Calculated properties

## corundum (Al$_2$O$_3$), Os$_{Al}$ center, in its lowest form at each charge
HSE results
remark: not checked against measurements
P$_{min}$ (q = -1, E$_F$ at VBM), lowest principal value of the elastic dipole tensor P$_{ij}$ (P > 0 for expansion): 8.9 eV
intermediate principal component of the defect elastic dipole in charge state -1, Fermi energy at the valence-band maximum, positive for a defect that expands the host: 17.3 eV
P$_1$ in the -1 charge state for E$_F$ = E$_v$ (elastic dipole principal values ordered P$_1$ ≥ P$_2$ ≥ P$_3$, positive for dilatation of the crystal): 17.3 eV

## amorphous In-Zn oxide (In:Zn = 1:3), O atom (bonded to 2 In and 2 Zn; 2.99 Å from the defect) at interstitial H (charge +1; as a hydroxyl; nearest metals Zn at 2.4 Å, Zn at 2.4 Å, Zn at 2.6 Å, Zn at 2.6 Å and In at 2.6 Å)
r²SCAN results
remark: such values missed their lab check; a learned potential made the glass
C_Q(¹⁷O): 2.76 MHz
quadrupolar asymmetry: 0.57